carborundum in F-43m, no. 216, substitutional B on the Si site at the C core of the Lomer edge dislocation, Burgers vector 1/2⟨110⟩, line along ⟨110⟩, glide plane (001), core structure: 5/7 ring, one defect per 12.3 Å of line | DFT (r2SCAN) (remark: this method missed its lab check in Si; the crystal between the cell's cores is strongly sheared) | binding energy to the dislocation (positive = attractive) at a Fermi level 0.34 eV above the VBM: 1.82 eV | binding energy to the dislocation (positive = attractive) at a Fermi level 1.66 eV above the VBM: 1.06 eV